Calculated properties

r²SCAN+rVV10 gives a (0001) slab of SnNiSb [R3̄m, #166] (14.1-Å-thick slab) a vacuum work function of 4.7 eV.

r2SCAN meta-GGA predicts that a S_Se center (next to 1 Mo and 2 Ti) in a sheet of MoZrTi₂Se₈ (1-in-16 replacement) has a vacuum work function of 5.6 eV.

SOGGA predicts that the (010) surface of WRh2 [Pnma] (6.5 Å film) has a vacuum work function of 5.0 eV.

MS-B86bl predicts that a (0 1 0) slab of AgCoLa₂ [P2₁/m, #11] (8.9-Å-thick slab) has a vacuum work function of 2.4 eV.